Simulation summary

Q: What does PBEsol ΔSCF on r²SCAN+rVV10 geometries give for an O atom (in C5H7O2; bonded to C, and to 2 Hf of the surface) of reacted acetylacetone (enol) (split into C5H7O2 (on Hf) and H (on O)) on bare monoclinic HfO2(001) (coverage 0.95 per nm²) (remark: its lab check passed, but had no case like this; the surface is metastable, as it has a lower form; other products may be lower)?
A: The core-level O 1s binding energy (from the vacuum level of the adsorbate-free surface, calibrated to one measured line) is 538.31 eV and the core-level O 1s binding-energy shift (relative to the substrate's own line) is 2.13 eV.

Q: What does r²SCAN ΔSCF on r²SCAN+rVV10 geometries give for an O atom (in CH2O2; bonded to C, and to Si of the surface; accepting an H bond from O) of reacted HCOOH (turned into C2H5O2 (with CH3 from the slab, on Si)) on (101) surface of α-cristobalite SiO₂ bearing 2.4 trimethylsiloxy and 2.4 OH groups per square nanometer (adsorbed at an areal density of 0.61/nm²) (remark: its lab check passed, but had no case like this; one of several forms of this termination; other products may be lower)?
A: The core-level O 1s binding energy (from the vacuum level of the adsorbate-free surface, calibrated to one measured line) is 537.01 eV, the core-level O 1s binding-energy shift (relative to the substrate's own line) is -0.26 eV, the initial-state part of the O 1s shift (relative to the substrate's own line) is -0.04 eV and the final-state (screening) part of the O 1s shift (relative to the substrate's own line) is -0.22 eV.

Task: estimate the r²SCAN ΔSCF on r²SCAN+rVV10 geometries result for a surface O atom (bonded to 2 Al; 2.2 Å below the adsorbate-free surface's top heavy atom) beside reacted CF2 (turned into CH2F2O (with H2O from the slab, with no bond to the surface)) on amorphous Al₂O₃ bearing 7.2 OH groups per square nanometer (adsorbed at an areal density of 0.90/nm²) (remark: its lab check passed, but had no case like this; one small patch, and a learned potential made the glass; the surface is metastable, as it has a lower form; other products may be lower).
Answer: core-level O 1s binding energy (from the vacuum level of the adsorbate-free surface, calibrated to one measured line) 535.57 eV, core-level O 1s binding-energy shift (relative to the substrate's own line) -0.46 eV, initial-state part of the O 1s shift (relative to the substrate's own line) -0.48 eV and final-state (screening) part of the O 1s shift (relative to the substrate's own line) 0.02 eV

Q: What does PBEsol ΔSCF on r²SCAN+rVV10 geometries give for a surface O atom (bonded to 3 Zn, and to Hf of the adsorbate; 0.1 Å below the adsorbate-free surface's top heavy atom) beside the adsorbed product of the step Hf(NMe2)4 → Hf(NMe2)3* + NMe2* on clean wurtzite ZnO(101̄0) (adsorbed at an areal density of 0.75/nm²) (remark: its lab check passed, but had no case like this; the product may have lower forms)?
A: The core-level O 1s binding energy (from the vacuum level of the adsorbate-free surface, calibrated to one measured line) is 535.52 eV and the core-level O 1s binding-energy shift (relative to the substrate's own line) is -0.10 eV.